PBEsol run on KS₂Y (R-3m) finished: Debye temperature derived from elastic moduli = 346.2 K
r²SCAN run on hexagonal tantalum diboride finished: Debye temperature derived from elastic moduli = 649.4 K; vs measured: Debye temperature = 452 K (calorimetric, low-temperature heat capacity)
PBEsol run on Al₂Ca₃P₄ (C2/c) finished: Debye temperature derived from elastic moduli = 454.2 K
r²SCAN run on NiAs-type niobium monosulfide finished: Debye temperature derived from elastic moduli = 527.0 K
r²SCAN run on Cl₄Cs₂I₂Te (I4/m) finished: Debye temperature derived from elastic moduli = 122.6 K
GAM run on HfNiPt₂ (I4/mmm) finished: Debye temperature derived from elastic moduli = 312.1 K
PBEsol run on Ni₂O₆ScTa (R3) finished: Debye temperature derived from elastic moduli = 490.0 K
HSE06 run on MoIrNi (P21/m) finished: Debye temperature derived from elastic moduli = 402.5 K
r²SCAN run on HfNi₂Zn (P4/mmm) finished: Debye temperature derived from elastic moduli = 314.3 K
PBEsol run on NiPt₂Si₃Zr₃ (P3m1) finished: Debye temperature derived from elastic moduli = 373.2 K
PBEsol run on GeN₂Na₂ (C2/m) finished: Debye temperature derived from elastic moduli = 287.8 K
PET-MAD-S 1.6 (machine-learned potential) run on AsGa₂In₂Sb₃ (Pm) finished: Debye temperature derived from elastic moduli = 226.5 K